Computed values

## SnSSe (110) (F-43m), 9.4 Å slab
LDA results
electron affinity: 5.31 eV

## NaIBr2 (11-20) (P6_3/mmc), 6.9 Å slab
HSE06 results
electron affinity: 4.04 eV

## ZrAl2PbO6 (10-10) (P-3m1), 9.0 Å slab
HSEsol results
electron affinity: 2.32 eV

## ordered PbSe0.4Te0.6 (11-20) (R-3m), 6.7 Å slab
PBEsol results
electron affinity: 4.32 eV

## ScNa3Br6 (0001) (P-31c), 6.5 Å slab
HSE12 results
electron affinity: 2.03 eV

## TiZnN2 (010) (Pna2_1), 6.5 Å slab
LDA results
electron affinity: 2.99 eV

## TlOsO3 (11-20) (R-3), 10.9 Å slab
HISS results
electron affinity: 4.60 eV

## ZrGeO4 (110) (I4_1/amd), 11.9 Å slab
PBEsol results
electron affinity: 4.12 eV